r²SCAN+rVV10 predicts that Zr$_{2}$LiTe$_{4}$ (space group P2/m, monoclinic) has an average volume per atom of 28 Å³ per atom.
r²SCAN predicts that Mo$_{8}$YbEu$_{4}$Cs$_{3}$O$_{32}$ (space group P1, triclinic) has an average volume per atom of 16 Å³ per atom.
r²SCAN gives HfTi3N4 (space group Pm-3m) an average volume per atom of 10 Å³ per atom.
HSEsol gives PbBa$_{7}$As$_{16}$S$_{32}$ (space group P1, triclinic) an average volume per atom of 26 Å³ per atom.
r²SCAN+rVV10 predicts that HgAg$_{2}$GeTe$_{2}$Se$_{2}$ (space group C2, monoclinic) has an average volume per atom of 28 Å³ per atom.
r²SCAN gives L11 CuNi an average volume per atom of 11 Å³ per atom.
r²SCAN gives BiPtMg (space group F-43m, cubic) an average volume per atom of 23 Å³ per atom.
r²SCAN gives Zn$_{3}$Pd$_{2}$Sr (space group P6/mmm, hexagonal) an average volume per atom of 18 Å³ per atom.
r²SCAN predicts that Cu$_{7}$Ni$_{4}$Li (space group P-1, triclinic) has an average volume per atom of 11 Å³ per atom.
r²SCAN gives AuRh$_{3}$La$_{6}$ (space group Amm2, orthorhombic) an average volume per atom of 27 Å³ per atom.
r²SCAN gives V$_{3}$NaO$_{7}$ (space group C2, monoclinic) an average volume per atom of 13 Å³ per atom.
r²SCAN+D4 predicts that Zn$_{2}$TeI$_{3}$ (space group P2$_{1}$/c, monoclinic) has an average volume per atom of 35 Å³ per atom.
r²SCAN gives Co$_{5}$Fe (space group P-3m1, trigonal) an average volume per atom of 11 Å³ per atom.
r²SCAN gives Ag$_{5}$Pt$_{4}$ (space group I4/mmm, tetragonal) an average volume per atom of 16 Å³ per atom.
r²SCAN predicts that Zn$_{3}$Ir (space group Pm-3m, cubic) has an average volume per atom of 14 Å³ per atom.
r²SCAN+U predicts that V$_{5}$Mn$_{7}$O$_{16}$ (space group P-1, triclinic) has an average volume per atom of 11 Å³ per atom.
r²SCAN predicts that Cd$_{4}$Au$_{2}$Mg$_{5}$ (space group Pbam, orthorhombic) has an average volume per atom of 20 Å³ per atom.
r²SCAN gives GaTi4N3H2 (space group P63/mmc) (no spin) an average volume per atom of 9 Å³ per atom.
r²SCAN gives HfMg$_{6}$S$_{8}$ (space group Fm-3m, cubic) an average volume per atom of 19 Å³ per atom.
r²SCAN predicts that ZnNiSm$_{4}$ (space group F-43m, cubic) has an average volume per atom of 26 Å³ per atom.
r²SCAN predicts that Mg3Ni2Si2 (space group Pbcm) has an average volume per atom of 15 Å³ per atom.
r²SCAN predicts that In8Ru(PF6)7F6 (space group P-1) has an average volume per atom of 15 Å³ per atom.
r²SCAN+rVV10 gives GdNa$_{3}$I$_{6}$ (space group P2$_{1}$/c, monoclinic) an average volume per atom of 37 Å³ per atom.
r²SCAN gives Ir$_{5}$La$_{7}$ (space group C2/m, monoclinic) an average volume per atom of 28 Å³ per atom.